## Ge3Sb4O12 in I-43d
r2SCAN+rVV10 results
formation energy per atom: -1.64 eV/atom

## delafossite AgInO2 in R-3m
r²SCAN results
formation energy per atom: -1.24 eV/atom

## LaBeN in Cmcm
optB86b-vdW results
formation energy per atom: -1.06 eV/atom

## Ag3PO4 in P-43n
r2SCANh results
formation energy per atom: -1.25 eV/atom
measured: formation enthalpy = -988.31 kJ/mol